crystal	space group	method	result
RhPt4Cu3	I4/mmm, No. 139	r²SCAN	average Bader volume per Rh atom 13.7 Å3; average Bader volume per Pt atom 16.5 Å3; average Bader volume per Cu atom 10.1 Å3
Al2TeO6	Pnnm, No. 58	r²SCAN	average Bader volume per Al atom 3.3 Å3; average Bader volume per Te atom 8.2 Å3; average Bader volume per O atom 12.7 Å3
La2Ir2Si2C	C2/m, No. 12	r²SCAN	average Bader volume per La atom 21.4 Å3; average Bader volume per Ir atom 22.3 Å3; average Bader volume per Si atom 17.4 Å3; average Bader volume per C atom 11.8 Å3
Ge5As2Te8	C2/m, No. 12	r²SCAN+rVV10	average Bader volume per Ge atom 19.6 Å3; average Bader volume per As atom 21.5 Å3; average Bader volume per Te atom 32.6 Å3